Simulation summary

At the HSE06@PBE level, a sheet of InGaS2 (+3% biaxial strain in its plane) shows a calculated direct gap Eg,dir of 2.424 eV.